TiPd7 (I4/mmm) by HSE (remark: doubtful) -> near-Fermi-level density of states (DOS, window half-width ≈ 0.4 eV) 0.471 states/eV per atom
TiVAl2, (100)-oriented slab, t_film ≈ 8 Å, surface ∥ parent {110}_tet, Tl replacing the outermost Al by DFT-LDA (remark: doubtful) -> E_vac − EF 4.41 eV
SrPtAl6 (P4/mmm), neutral V_{Sr}, 32-atom supercell, referenced to the pure elements by GGA-PBEsol (remark: doubtful) -> E_f 3.03 eV
ThCuPO (P4/nmm) by GGA-PBEsol -> atomic volume 15.2 A^3/atom
Ba5LaO6 (C2/m), neutral V_{Ba} (site 2 of 3), 36-atom host supercell by GGA-PBEsol -> near-Fermi-level density of states (DOS, window half-width ≈ 0.4 eV) 0.121 states/eV per atom
Ti2Ta2Co (I4/mmm), neutral Co_{Ta}, 25-atom host supercell by GGA-PBEsol (remark: doubtful) -> net μ_spin per cell 1.159 μ_B
Nb7Mo (100) surface (I4/mmm), t_film = 4.6 Å by HSE -> E_vac − EF 4.47 eV
D022 Pd3In, W_{Pd} (site 2 of 2), 1 of 24 replaced by r2SCAN+SOC -> near-Fermi-level density of states (DOS, window half-width ≈ 0.4 eV) 0.492 states/eV per atom
ordered GaP0.8Sb0.2 (Cm), neutral Ga_{i}, 30-atom supercell, referenced to the pure elements by MACE-MPA-0 (machine-learned potential) -> E_f 2.06 eV
Fe5Co3B8 (Pm), neutral V_{B} (site 6 of 8), 32-atom host supercell by r²SCAN -> largest host-atom relaxation distance 0.069 angstrom
KRuTeO6 (P312), neutral K interstitial, 27-atom cell, from the pure elements by GGA-PBEsol (remark: not the ground state) -> E_f -2.84 eV
La3CoAl3Si2 (P-62m), (10-10) surface, 18.4 Å film by BLYP -> E_vac − EF 2.38 eV